Simulation summary

* monoclinic RbSnCl₃ (rubidium trichlorostannate) (space group P2₁/m), (100) face, 5.5 Å thick film: r²SCAN+D3(BJ)-ATM γ_surf 0.17 J m⁻²
* VNiGa (space group I4mm), (110) surface, 7.5 Å film: vdW-DF3-opt1 (remark: doubtful: it includes the strain energy of another functional's geometry) γ_surf 2.05 J m⁻²
* Ta3Nb8 (space group C2/m), (001) surface, 12.4 Å film: PET-OMat-S (machine-learned potential) γ_surf 2.34 J m⁻²
* monoclinic Ba₂MgAl₂As₄(010) surface (space group C2/m), 6.1 Å thick film: DFT (LDA) (remark: doubtful: it includes the strain energy of another functional's geometry) γ_surf 0.99 J m⁻²
* tetragonal Ag₂Sn(100) surface (space group I4/mmm), 9.1 Å thick film: HISS+SOC (remark: doubtful: it includes the strain energy of another functional's geometry) γ_surf 0.63 J m⁻²
* Y3PdZn2 (space group P4/mmm), (110) surface, 9.9 Å film: DFT-HSE06 (remark: doubtful: it includes the strain energy of another functional's geometry) γ_surf 1.15 J m⁻²
* tetragonal NiAsO₄(100) surface (space group I4₁md), 9.3 Å thick film: DFT-r2SCAN γ_surf 0.73 J m⁻²
* Ti2TaCo3 (space group Imma), (001) surface, 5.9 Å film: DFT-r2SCAN γ_surf 2.45 J m⁻²